Simulation summary

| Formula | System | Method | Remark | Result |
|---|---|---|---|---|
| O atom occupying a grain-boundary interstice in hcp Ru, asymmetric 64° boundary, (8 -9 1 12)/(3 2 -5 -18) | site ranked 151 of 159 by stability with a machine-learned interatomic potential (1 = most stable), 0.8 solute atoms/nm² | r²SCAN | not checked against measurements | solute energy relative to that at its most favourable site in bulk Ru (negative values indicate a segregation tendency) 0.32 eV |
| α-cristobalite SiO2(101) surface with a single-silanol density of 4.9 nm⁻² | reaction O-AlMe(OiPr)* + NH3 → O-Al(NH2)(OiPr)* + CH4 (co-reactant's ligand exchange; following O-H* + AlMe2(OiPr) → O-AlMe(OiPr)* + CH4; the grafted Al is bonded to one O and one OH of the surface), 1.63 nm² supercell | transition-state theory on ωB97M-V//r2SCAN+rVV10 | r2SCAN+rVV10 missed its lab check on barriers | common logarithm of the rate constant in s⁻¹ for the adsorbed reactant to cross the barrier at 300 °C -1.2; common logarithm of the rate constant in s⁻¹ for the adsorbed reactant to cross the barrier at 400 °C 0.9 |